| Crystal | Symmetry | Case | Functional | Result |
|---|---|---|---|---|
| CaAuSb | F-43m | - | r2SCAN+rVV10 | bulk modulus 68 GPa |
| VSCl | C2/m | - | r2SCAN+rVV10 | volume 20.0 Å³/atom |
| Na4Mn2Sc3RhS10 | P3m1 | - | r2SCAN meta-GGA | gain of a spin spiral over the lowest collinear order 5.6 meV per magnetic atom |
| VRu2B | P63/mmc | - | r2SCAN meta-GGA | computed band gap 0.00 eV |
| ZrV4As2 | P42/mnm | - | DFT (PBEsol) | density 7.05 g/cm³; energy above competing phases 168 meV/atom; states at Fermi level 0.73 per eV per atom |
| NaVWI6 | P42/m | - | HSE06 hybrid DFT | largest atomic moment 2.61 μB; magnetisation 0.00 T; lead of parallel spins over the best other order -103 meV per magnetic atom |
| Cs9TaAs8I6 | P4 | - | HSE06 hybrid DFT | computed least direct gap 2.92 eV; computed band gap with spin-orbit coupling 2.78 eV |
| CoAgAs | P-62m | - | r2SCAN+rVV10 | largest atomic moment 1.34 μB; magnetisation 0.00 T; size of the spin polarisation at Fermi level 0.00 %; lead of parallel spins over the best other order -35 meV per magnetic atom |
| Ba2NiPdO5 | P-1 | - | r2SCAN+U | computed band gap 0.36 eV |
| CaC2As2 | P-1 | - | r2SCAN+rVV10 | computed band gap 0.00 eV |
| CaYTi2O6 | P21 | - | r2SCAN+U | density 4.67 g/cm³; energy above competing phases -4 meV/atom |
| NbSeF2 | P-1 | - | r2SCAN+rVV10 | density 4.54 g/cm³; energy above competing phases 34 meV/atom; cohesive energy 5.21 eV/atom; states at Fermi level 0.17 per eV per atom |
| Ti2ON2 | Ibca | - | r2SCANh | formation energy -2.16 eV/atom |
| AgFe4F14 | C2/c | - | r2SCAN+U | formation energy -2.42 eV/atom |
| cubic perovskite sodium antimonate | - | - | r2SCAN meta-GGA | bulk modulus 182 GPa |
| MnFe6In4TiO18 | P21212 | (100) surface plane | r2SCAN+U | surface energy 1.16 J/m2 |
| HfCrSn2 | I4/mmm | - | r2SCAN meta-GGA | largest atomic moment 3.49 μB; magnetisation 0.00 T; size of the spin polarisation at Fermi level 0.00 %; lead of parallel spins over the best other order -300 meV per magnetic atom |
| ScTa3N6 | Ia-3 | - | r2SCAN+rVV10 | formation energy -1.51 eV/atom |
| Ni2ScNbO6 | R3 | - | r2SCAN+U | formation energy -2.53 eV/atom |
| BiGaO3 | Cmc21 | - | r2SCAN+rVV10 | computed band gap 2.45 eV |
| Mn2FeRe2F15 | R3c | - | r2SCAN+U | density 5.01 g/cm³; energy above competing phases 11 meV/atom |
| LiLa4MoRe2O12 | P-1 | - | HSE06 hybrid DFT | volume 12.8 Å³/atom |
| vanadium monosulfide (VS) | P63/mmc | - | r2SCAN meta-GGA | largest atomic moment 2.22 μB; magnetisation 0.00 T; lead of parallel spins over the best other order -354 meV per magnetic atom |
| Li2AgAsS4 | I-4 | - | r2SCAN meta-GGA | shear modulus 14 GPa; Young's modulus 38 GPa |